Computed values

According to HSE06@PBE, WAs2O7 in P21/c, #14 has a theoretical band gap of 4.08 eV.

At the PET-MAD-S 1.6 (machine-learned potential) level, InGaAsSb in P3m1 (-0.5% biaxial strain in the (0001) plane) shows a volume of 28.6 Å³/atom.

At the PBE level, BaCaMn2O6 in P4/mmm, #123 ((001) in-plane biaxial strain of +0.5%) (remark: not the ground state; doubtful) shows a density of states within about 0.2 eV of the Fermi level of 0.275 states/eV per atom and a spin polarisation near the Fermi level of 93.10 %.

At the PBE level, MnZnTi2O6 in R3, #146 shows a largest spin moment on one atom of 4.230 μB.

At the PBE+U level, Eu2Hg6Al3 in R-3c shows a volume of 24.1 Å³/atom.

According to PBEsol, HfPtSi in Pnma, #62 ((001) in-plane biaxial strain of +2.4%) has an energy relative to the unstrained cell of 19.68 meV/atom and a mean in-plane stress, positive in tension of 8.040 GPa.

According to PBE, W3CrO12 in Pmmm, #47 has a formation energy of -1.88 eV/atom.

According to r2SCAN, TiMoN2 in P-6, #174 ((0001) in-plane biaxial strain of -0.8%) has a lattice constant a of 5.037 Å, a lattice constant c of 5.689 Å, a density of 6.848 g/cm³, a mean distance to the nearest neighbour of 1.998 Å, a shortest distance from Ti to its first shell of neighbours of 1.939 Å and a longest distance from Ti to its first shell of neighbours of 2.121 Å.